Computed values

crystal, symmetry, system, theory, remark, isotropic ²⁹Si hyperfine coupling a [MHz], axial ²⁹Si hyperfine coupling b (A∥ = a + 2b) [MHz]
diamond cubic Si, Fd-3m, "Tl on Si's site, charge 0, spin 1/2, about C3v symmetry, nucleus: Si with 4 Si at 2.35 to 2.36 Å, 6.14 Å from the atom with the most spin, mean of 3 alike", PBEsol on HSE06 geometries, probably depends on the cell's size; the isotropic part lacks core polarization, -3.19, -2.83